vdW-DF3-opt2 predicts that Sr2AuSb (space group Amm2) has a ΔE_f of -0.9 eV atom⁻¹.

DFT (PBEsol) gives Sc2Se2Te (space group Immm) an average volume per atom of 26 Å³/atom.

PET-OMAD-S (machine-learned potential) predicts that Sr6TiO8 (space group Fm-3m) has a K_0 of 96 GPa.

DFT-LDA predicts that KNaIn2Br4 (space group P2/m) has a ΔE_f of -1.4 eV atom⁻¹.

DFT (PBEsol) predicts that ScCd2BiO6 (space group R3) has a K_0 of 147 GPa.

DFT-LDA predicts that Ir3Au (space group R-3m) has an average volume per atom of 14 Å³/atom.

r2SCAN meta-GGA gives In2Al4AsSb5 (space group P3m1) a density of 4.690 g/cm³, an average nearest-neighbour interatomic distance of 2.649 Å, an a-axis length of 4.398 Å, a cell length c of 21.59 Å and an average nearest-neighbor distance at the 4-coordinate In site of 2.778 Å.

HSE06 hybrid DFT predicts that Ga2C (space group P63/mmc) (remark: doubtful) has a calculated minimum direct energy gap of 2.199 eV.